Formula, Symmetry, System, Method, Remark, Result
reaction HCOOH* + F* → HCOO* + HF* on Ru(0001) precovered with 11.8 F per nm², -, 1.02 nm² cell, RPBE//rev-vdW-DF2, not checked against measurements; an adsorbed state may be short-lived, "energy change of the surface reaction, each species adsorbed on its own 0.42 eV"
"hydroxylated α-cristobalite SiO2(101) (single silanols, 4.9 OH/nm²)", -, "band of the O-H stretch of hydrogen-bonded OH bonded to Hf and Si (one mode per cell) at the reacting site before the step O-HfBr3* + H2S → O-HfBr2(SH)* + HBr (earlier: HfBr4 binds at O-H and loses Br as HBr), 1.6 nm² cell", HSE06-D3(BJ), not checked against measurements, absolute IR intensity A per cell (E-field perpendicular to the surface) 0.0 km/mol
bare Ir(111), -, "band of the symmetric Mo-F stretch of F bonded to Ir and Mo (mixed with the Ir-Mo stretch of Mo bonded to five F and Ir; skeletal bend at Mo bonded to five F and Ir; the lower in wavenumber of 2 such; one mode per cell) at the reacting site after the step MoF6 → MoF5* + F*, 1.0 nm² cell", r2SCAN+rVV10, not checked against measurements; the product may have lower forms, absolute IR intensity A per cell (E-field perpendicular to the surface) 10 km/mol
orthorhombic TiSi (titanium monosilicide), Pnma, "Sb diffusing by the vacancy mechanism, on Si's site, paired with a vacancy of Si, axes b < c < a", RPBE on r2SCAN geometries, not checked against measurements; activation energies built on it missed their lab check, Em along [010] 3.61 eV; upper bound on the 3D migration barrier 3.85 eV; energy of the highest solute–vacancy exchange transition state above the lowest-energy solute–vacancy pair 0.42 eV